GFN1-xTB (tight binding) run on Al2PAs in P-4m2, No. 115, 67% unlike-species pairs, P-4m2 ordering finished: ΔE relative to the P-4m2 ordered structure (22% unlike pairs) = -13.10 meV atom⁻¹